At the r²SCAN level, Au5GaAl (Imma, no. 74) shows a mean Bader basin volume (Au) of 21.8 Å³, a mean Bader basin volume (Ga) of 15.4 Å³ and a mean Bader basin volume (Al) of 5.4 Å³.
According to r²SCAN, Cu2MgIn2S5 (Cm, no. 8) has an electron density of states mass of 0.15 m_e, an effective density of conduction states at 300 K of 1.4e+18 per cm³, a distance to the next conduction band of 1.47 eV, a hole mass of 0.84 m_e, a hole density of states mass of 2.1 m_e and an effective density of valence states at 300 K of 7.4e+19 per cm³.
At the r2SCAN+rVV10 level, FrFeS2 (C2/c) shows an electron effective mass of 4.70 m_e.
According to r2SCAN+U, MgCoFe4O8 (R3m, no. 160) has a magnetisation of 0.55 T.